DFT results

Formula	Case	Theory	Remark	Result
SiH(NMe2)3 adsorbed on Si(100)-(2×1), with one Cl on each dimer atom	coverage 0.85 per nm², intact	RPBE-D3//r2SCAN+rVV10	not checked against measurements; the gap nearly closes, so it's sensitive to the cell and method	Ead (negative values indicate attraction to the surface) -0.47 eV
AlMe3 adsorbed on α-cristobalite SiO2(101) with 4.9 Si-H per nm²	coverage 0.61 per nm², intact	ωB97M-V//r2SCAN+rVV10	not checked against measurements; counts from the monomer, though the vapour can be largely dimers	Ead (negative values indicate attraction to the surface) -0.63 eV
HCHO adsorbed at the fluorinated (0001) face of α-Al2O3, 15.3 bridging F per square nanometre	coverage 0.73 per nm², intact	HSE06-D3//r2SCAN+rVV10	not checked against measurements	Ead (negative values indicate attraction to the surface) -0.20 eV
Ru(cymene)(chd) adsorbed on Ru(10-15) precovered with 5.9 O per nm²	1.69 nm² cell, chd: 1,3-cyclohexadiene, cymene: p-cymene	r2SCAN+rVV10//rev-vdW-DF2	the same calculation in rev-vdW-DF2 missed its lab check on clean surfaces; the layer rearranges into a higher form than its reference, and a lower one may exist; an adsorbed state may be short-lived; it may split as it lands; the search may have missed a lower arrangement of the layer	adsorption energy, with more negative values meaning stronger binding -3.16 eV; ΔE_ads relative to the clean surface (positive = weaker adsorption) 3.24 eV
Cu(111) with adsorbed Si2H6 and no other surface species or termination layer	coverage 1.14 per nm², intact	rev-vdW-DF2	the same calculation in r2SCAN+rVV10 missed its lab check; partly dissociated, with a bond stretched by over 18%; at best metastable, as a reacted form is lower in r2SCAN+rVV10	Ead (negative values indicate attraction to the surface) -1.03 eV
EtOH adsorbed on aminated monoclinic HfO2(001), with 3.8 bridging NH2 and 3.8 bridging OH per nm²	coverage 0.95 per nm², intact	RPA@PBEsol//r2SCAN+rVV10	not checked against measurements; the surface is metastable, as it has a lower form	Ead (negative values indicate attraction to the surface) -0.92 eV
C2H2 adsorbed on Mo(321)	-	rev-vdW-DF2	this method missed its lab check	adsorption energy, with more negative values meaning stronger binding -3.84 eV; formation energy referenced to gas-phase CH4 and H2 0.67 eV
HNMe2 adsorbed on bare CoSi2(111), ending in a Si-Co-Si trilayer	coverage 0.91 per nm², intact	vdW-DF2	not checked against measurements	Ead (negative values indicate attraction to the surface) -0.84 eV